HfO2 (hafnium oxide) (Pca2_1), hydrogen–yttrium complex (H_i–Y_Hf), charge -1, spin 1/2, about C1 symmetry, nucleus: Hf with 7 O at 2.01 to 2.27 Å and 1 H at 2.18 Å, 2.18 Å from the atom with the most spin by HSE06 hybrid DFT (remark: this charge is never the stable one; the electron may be partly the host's own; the isotropic part lacks core polarization) => isotropic hyperfine coupling constant of ¹⁷⁷Hf 21.9 MHz, ¹⁷⁷Hf dipolar HFC A_dip (A∥ = A_iso + 2A_dip) 7.98 MHz